Calculated properties

monoclinic Ni3PdB2 (Pm) was studied in optB88-vdW (remark: doubtful: it includes the strain energy of another functional's geometry), where its ΔE_mix vs. Pnnm Pd2B and Pnnm Ni2B equals 47.96 meV per atom.